Computed values

| compound | space group | system | method | remark | result |
|---|---|---|---|---|---|
| N2O on unpassivated, bare Ir(111) | - | coverage 0.98 per nm², reacted: split into N2 (on Ir) and O (on Ir), 1 N-O bond opened | rev-vdW-DF2 | the same calculation in r2SCAN+rVV10 missed its lab check; other products may be lower | reactive adsorption energy from the gas (negative if exothermic) -2.77 eV |
| H-passivated Al0.25Ga0.75N(0001) | - | reaction Mg(C5H5)2(g) + H* → MgC5H5* + C5H6(g) (exchange with a surface group; the molecule's C atom bonds to the surface group's H atom, and the rest of the molecule stays on the surface) at a surface Ga atom, H on three top atoms in four, 1.04 nm² cell | r2SCAN+rVV10 | crowded by its periodic images; one random arrangement of the alloy; other bonds change too | C-H distance at the transition state (a bond that the reaction forms) 1.30 Å; Mg-C distance at the transition state (a bond that the reaction breaks, shortest of 5) 2.42 Å; Mg-C distance at the transition state (a bond that the reaction breaks, longest of 5) 3.20 Å; Ga-H distance at the transition state (a bond that the reaction breaks) 2.10 Å; lower bound on the transition state's imaginary frequency 367 cm-1 |
| FeSi-type RuSi | - | interstitial Fe (Fe_i) | r2SCAN meta-GGA | - | Bader charge of the Fe atom (defect charge +2) -1.18 e; Bader charge of the Fe atom (defect charge +1) -1.14 e; Bader charge of the Fe atom (defect charge -1) -1.10 e; Bader charge of the Fe atom (defect charge -2) -1.25 e |
| a-Si3N4 surface bearing 4.3 NH2 groups and 4.3 NH groups per nm² | - | MoCl5 adsorbed on a full inhibitor layer of methanesulfonic acid (bound by MeSO3H + NH2* → CH3SO3* + NH3; 3.4 per nm²), less one molecule per cell,, 1.16 nm² cell, gas at 10 Pa | transition-state theory on optB88-vdW//r2SCAN+rVV10 | not checked against measurements; one patch of a glass that a learned potential made; the slab has a lower form; with estimated vibrations | log10 of the equilibrium fractional coverage by the intact molecule, ignoring reactions (400 °C) -6.1 |
| an adlayer of CH3C on Si-terminated NbSi2(10-12) | - | 1.53 nm² cell | rev-vdW-DF2 | not checked against measurements; the surface itself rearranges | mean formation energy per adsorbate (6.5 per nm², against CH4(g) and H2(g)) 1.83 eV; mean formation energy per adsorbate (7.8 per nm², against CH4(g) and H2(g)) 1.94 eV; mean formation energy per adsorbate (9.8 per nm², against CH4(g) and H2(g)) 2.20 eV; mean formation energy per adsorbate (10.4 per nm², against CH4(g) and H2(g)) 2.36 eV |
| quartz (SiO2) | P3221, trigonal | N atom occupying an O lattice site (NO), charge 0, spin 1/2, about C1 symmetry, nucleus: Si with 3 O at 1.61 to 1.62 Å and 1 N at 1.70 Å, 1.7 Å from the atom with the most spin, mean of 2 alike | r2SCAN on HSE06 geometries | - | net spin on the atom (in its Voronoi cell) 0.005 electrons |
| oxidative attack of aqueous HO2⁻ on the Si–Ge bond of the Si(GeH3)2(OH)–GeH3 cluster model of SiGe | - | 3 further explicit waters, etchant at 1 mol/L, multistep oxidation | r2SCAN-D4/SMD//B3LYP-D4 | this method missed its lab check; the change with temperature is unreliable; ωB97M-V's barriers for Ge and SiGe are far above those from measured etch rates | log10 of the Eyring rate per bond in s⁻¹ (80 °C, 1 mol/L of etchant) 6.4 |
| amorphous mixed oxide of indium, gallium and zinc in the atomic proportions 4:2:3 | - | O atom (bonded to 3 In at 2.06 to 2.25 Å), defect-free, quenched sample 6 | r2SCAN with semicore states | such values missed their lab check; a learned potential made the glass | quadrupole coupling C_Q of ¹⁷O -4.38 MHz |